DFT results

[ωB97M-V//ωB97X-D3(BJ)] gaseous CuCp(NMe3), name: (cyclopentadienyl)(trimethylamine)copper (remark: not checked against measurements): IE_ad = 6.68 eV
[B2GP-PLYP-D3(BJ)//ωB97X-D3(BJ)] gaseous Co(CO)4, name: tetracarbonylcobalt (remark: this method's mean absolute error is over its lab check's limit; spin-contaminated; a ground state's spin is unsure): IE_ad = 7.63 eV
[r2SCAN-D4//ωB97X-D3(BJ)] gaseous MeSO3H, name: methanesulfonic acid: IE_ad = 10.51 eV
[ωB97M-V//ωB97X-D3(BJ)] gaseous PCl2(NHtBu), name: (tert-butylamino)dichlorophosphine (remark: not checked against measurements; the ion is at best metastable): IE_ad = 8.61 eV
[r2SCAN-D4//ωB97X-D3(BJ)] gaseous PGMEA, name: 1-methoxy-2-propyl acetate (remark: not checked against measurements): adiabatic ionization energy (rearranged cation) = 8.07 eV
[ωB97M-V//ωB97X-D3(BJ)] gaseous PCl(NEt2), name: chloro(diethylamido)phosphorus (remark: not checked against measurements): IE_ad = 6.36 eV
[r2SCAN-D4//ωB97X-D3(BJ)] gaseous ZrCl2I, name: dichloroiodozirconium (remark: not checked against measurements): IE_ad = 7.61 eV
[ωB97M-V//ωB97X-D3(BJ)] gaseous SiCl2(dmae), name: dichloro(2-dimethylaminoethoxo)silicon (remark: not checked against measurements): IE_ad = 4.71 eV
[r2SCAN-D4//ωB97X-D3(BJ)] gaseous SiHCl2I, name: dichloroiodosilane: IE_ad = 9.63 eV
[ωB97M-V//ωB97X-D3(BJ)] gaseous Si(SiH3), name: (silyl)silicon: IE_ad = 7.49 eV
[PBE0-D3(BJ)//ωB97X-D3(BJ)] gaseous SnOF, name: fluorooxotin (remark: not checked against measurements; a ground state's spin is unsure): IE_ad = 10.15 eV
[B2GP-PLYP-D3(BJ)//ωB97X-D3(BJ)] gaseous Mn(CO)5, name: pentacarbonylmanganese (remark: this method's mean absolute error is over its lab check's limit): IE_ad = 8.49 eV
[B2GP-PLYP-D3(BJ)//ωB97X-D3(BJ)] gaseous MoOS, name: oxosulfidomolybdenum (remark: not checked against measurements): IE_ad = 8.07 eV, electron affinity at the fixed neutral geometry = 1.87 eV, EA_ad = 2.17 eV, anion vertical detachment energy = 2.43 eV
[r2SCAN-D4//ωB97X-D3(BJ)] gaseous n-Si4H10, name: tetrasilane: IE_ad = 8.59 eV
[ωB97M-V//ωB97X-D3(BJ)] gaseous AlMe(NSi2H6), name: (disilylamido)(methyl)aluminium (remark: not checked against measurements): adiabatic ionization energy (rearranged cation) = 6.00 eV
[CCSD(T)//ωB97X-D3(BJ)] gaseous CHBr2, name: dibromomethyl radical: IE_ad = 8.08 eV
[CCSD(T)//ωB97X-D3(BJ)] gaseous Si(SiH3)3, name: tris(silyl)silicon: IE_ad = 7.26 eV
[CCSD(T)//ωB97X-D3(BJ)] gaseous CHFI2, name: fluorodiiodomethane (remark: not checked against measurements): adiabatic ionization energy (rearranged cation) = 9.31 eV, electron affinity at the fixed neutral geometry = 0.36 eV, EA_ad = 1.21 eV
[ωB97M-V//ωB97X-D3(BJ)] gaseous ZnEtF, name: ethylfluorozinc (remark: not checked against measurements): IE_ad = 9.80 eV
[B2GP-PLYP-D3(BJ)//ωB97X-D3(BJ)] gaseous Mo(cod), name: (1,5-cyclooctadiene)molybdenum (remark: not checked against measurements; a ground state's spin is unsure): IE_ad = 6.25 eV, EA_ad = 0.47 eV, anion vertical detachment energy = 0.45 eV
[CCSD(T)//ωB97X-D3(BJ)] gaseous Mo(CO)(PF3), name: carbonyl(trifluorophosphine)molybdenum (remark: not checked against measurements; a large triples correction; a ground state's spin is unsure): IE_ad = 6.81 eV
[B2GP-PLYP-D3(BJ)//ωB97X-D3(BJ)] gaseous BiH, name: bismuth monohydride: IE_ad = 8.02 eV
[CCSD(T)//ωB97X-D3(BJ)] gaseous P(iPr)Cl2, name: dichloro(isopropyl)phosphine (remark: not checked against measurements): IE_ad = 8.84 eV, EA_ad = 0.94 eV, anion vertical detachment energy = 3.08 eV
[r2SCAN-D4//ωB97X-D3(BJ)] gaseous Ru(CO)(NH3), name: ammine(carbonyl)ruthenium (remark: not checked against measurements; a ground state's spin is unsure): IE_ad = 6.78 eV